Simulation summary

tetragonal copper nickel silicide CuNi2Si in No. 123 was studied in optB86b-vdW, where its N(E) within ~0.4 eV of EF equals 0.513 states/eV per atom. NiRu3Cu8 in P-3m1 (on the lattice of Co3NiCu8) was studied in DFT-PBEsol, where its N(E) within ~0.4 eV of EF equals 0.656 states/eV per atom. MgTeSe4 in P2/c was studied in vdW-DF2, where its N(E) within ~0.4 eV of EF equals 0.575 states/eV per atom. Within hybrid DFT (HSE06), TaV4 in I4/m is found to have a N(E) within ~0.4 eV of EF of 1.137 states/eV per atom and a max. Γ phonon freq. (computed cell) of 252.8 cm^-1. tetragonal Ti-Re-Ni compound Ti3ReNi2 in No. 123 was studied in LDA (VWN), where its N(E) within ~0.4 eV of EF equals 1.019 states/eV per atom. Within DFT-PBEsol, orthorhombic lanthanum platinum silicide LaPtSi in No. 43 is found to have a N(E) within ~0.4 eV of EF of 0.682 states/eV per atom and a max. Γ phonon freq. (computed cell) of 340.3 cm^-1. Nb2TiSnS8 in P-1 was studied in vdW-DF, where its N(E) within ~0.4 eV of EF equals 0.417 states/eV per atom. Within DFT (r2SCAN), orthorhombic Ta-Pt compound TaPt3 in No. 69 is found to have a N(E) within ~0.4 eV of EF of 0.399 states/eV per atom and a max. Γ phonon freq. (computed cell) of 182.8 cm^-1. orthorhombic magnesium mercury oxide MgHg3O4 in No. 65 was studied in DFT-PBEsol, where its N(E) within ~0.4 eV of EF equals 0.142 states/eV per atom and its max. Γ phonon freq. (computed cell) equals 408.9 cm^-1. Within DFT (LDA), tetragonal ruthenium nickel germanide RuNi2Ge3 in No. 123 is found to have a N(E) within ~0.4 eV of EF of 0.434 states/eV per atom. Within DFT-PBEsol, tetragonal ruthenium cobalt nickel silicide RuCoNi2Si8 in No. 123 is found to have a N(E) within ~0.4 eV of EF of 0.331 states/eV per atom, an arithmetic mean of the Voigt and Reuss shear moduli of 54.72 GPa, a VRH-averaged elastic modulus E of 148.3 GPa, an elastic stiffness constant C11 of 200.7 GPa, an elastic stiffness constant C12 of 149.4 GPa and an elastic stiffness constant C13 of 154.8 GPa. Within DFT-PBEsol, rhombohedral Au8SeF6 in No. 148 (same cell size and shape as Au8SF6) is found to have a N(E) within ~0.4 eV of EF of 0.206 states/eV per atom. Within DFT (LDA), rhombohedral Ge3Sb2Se2Te4 in No. 160 is found to have a N(E) within ~0.4 eV of EF of 0.262 states/eV per atom. hexagonal hafnium magnesium boride HfMgB4 in No. 191 (1:1 superlattice) was studied in hybrid DFT (HSE06), where its N(E) within ~0.4 eV of EF equals 0.110 states/eV per atom. Within DFT (LDA), monoclinic scandium indium sulfide Sc2InS in No. 12 is found to have a N(E) within ~0.4 eV of EF of 0.526 states/eV per atom. Within hybrid DFT (HSE06), orthorhombic magnesium copper oxide MgCu2O3 in No. 59 is found to have a N(E) within ~0.4 eV of EF of 0.227 states/eV per atom.